orthorhombic rubidium tetrathiophosphate (Rb3PS4) in Pnma by r2SCAN+rVV10 => NN P–S separation 2.05 Å, NN Rb–S separation 3.26 Å